Compound	Symmetry	Method	Result
rhombohedral Am3CmZr4O14	No. 166	r²SCAN	net magnetisation 11 μB per formula unit; saturation magnetization 0.42 T
rhombohedral CmZnPO	No. 166	r²SCAN	net magnetisation 0.00 μB per formula unit
rhombohedral CoCm7Cl12	No. 148	r2SCAN+U+rVV10	net magnetisation 0.00 μB per formula unit
CmSI	R-3m	r2SCAN+rVV10	net magnetisation 0.00 μB per formula unit
cubic Fr2AgCmCl6	No. 225	r2SCAN+rVV10	net magnetisation 7 μB per formula unit; saturation magnetization 0.26 T
rhombohedral BaCm(CO3)2F	No. 166	r²SCAN	net magnetisation 0.00 μB per formula unit
tetragonal Cu2CmO4	No. 88	r²SCAN	net magnetisation 0.00 μB per formula unit
tetragonal SrAlCmO4	No. 107	r²SCAN	net magnetisation 0.00 μB per formula unit
triclinic Ba2CmMoO6	No. 2	r2SCAN+U	net magnetisation 0.00 μB per formula unit
LiCm2OsO6	P21/c	r²SCAN	net magnetisation 11 μB per formula unit; saturation magnetization 1.07 T
tetragonal LiCmSe2	No. 141	r²SCAN	net magnetisation 0.00 μB per formula unit
triclinic CrCm6Ge2S14	No. 1	r²SCAN	net magnetisation 0.00 μB per formula unit